compound	symmetry	system	method	remark	result
GaN	P63mc	Co on Ga's site at the threading edge (a-type) dislocation, Burgers vector 1/3⟨11-20⟩, line along [0001], glide plane (1-100), core structure: 8 ring, one defect per 10.4 Å of line	DFT-r2SCAN	-	nearest-neighbor distance of Co in bulk, q = -1 2.01 angstrom; net charge on the cobalt atom from Löwdin population analysis, for the bulk defect with total charge -1 1.22 e; m_Hirshfeld(Co) in the bulk, q = -1 2.50 Bohr magnetons
single interstitial Co atom in a-La2Hf2O7	-	in the +1 charge state, mean over the most stable site of each cell	DFT-r2SCAN	this method missed its lab check; a learned potential made the glass	nearest-neighbour distance from Co 1.91 angstrom